Formula; Symmetry; Case; Theory; Remark; Result
Hf5MoCo4; P4/mmm; -; DFT-r2SCAN; -; "near-Fermi-level density of states (DOS, window half-width ≈ 0.2 eV) 0.571 states/eV per atom; spin polarisation of the electronic states near the Fermi level 31.52 %; largest on-site spin moment 1.409 Bohr magnetons"
ReUB₃; P6₃/mmc, No. 194; (0001) biaxial strain, ε∥ = +3.6%, ε⊥ = 0; DFT-r2SCAN; without LO-TO splitting; top zone-centre optical mode 847 cm-1
InPt₇; Fm3̄m, No. 225; -; MS1; -; atomic volume 15 Å^3/atom
β-oxygen (O); -; under 1 GPa pressure; r2SCAN+D3(BJ); -; largest on-site spin moment 0.833 Bohr magnetons
tristrontium tungstate; C2/m, No. 12; -; DFT-HSE06; -; "distance from tungsten to the closest atom in its first coordination shell 1.925 angstrom; d_max from W to its first coordination shell 1.928 angstrom"
CuCo₈Hf₃; R3m, No. 160; -; PBEsol+DMFT; -; "maximum PM-phase persistent d-shell moment 0.409 Bohr magnetons; largest instantaneous d-electron local moment 1.499 Bohr magnetons; quasiparticle mass renormalisation 1.592"
Ta₂HfBaO₈; P3̄m1, No. 164; -; vdW-DF-C09; -; frequency of the lowest Γ-point optical mode (negative values denote imaginary frequencies) -50.18 cm-1
CaLiH₃; Pm3̄m, No. 221; -; PET-OMat-S+D3(BJ) (machine-learned potential); -; "GH 61.04 GPa; polycrystalline Young's modulus (Hill) 131.6 GPa; C11 139.3 GPa; C12 8.19 GPa; C44 58.21 GPa; Poisson's ratio (Hill) 0.077"
aluminum tetraoxycarbide; Cmc2₁, No. 36; shear strain of +6.75% between the [010] and [100] directions; evGW0@r2SCAN; -; theoretical band gap 6.2 eV
HfZrSr₂O₆; Fm3̄m, No. 225; -; mTASK; -; CBM effective mass 0.52 m_0
cesium hexafluorostannate; Fm3̄m, No. 225; -; DFT-PBEsol; -; "GH 6.30 GPa; polycrystalline Young's modulus (Hill) 16.52 GPa; C11 22.97 GPa; C12 10.41 GPa; C44 6.31 GPa"
tetragonal strontium stannate; -; -3.6% strain along the [110] axis, no transverse cell relaxation; MACE-MPA-0 (machine-learned potential); -; "energy relative to the unstrained structure 14.53 meV per atom; axial stress under uniaxial loading (tensile positive) -9.918 GPa"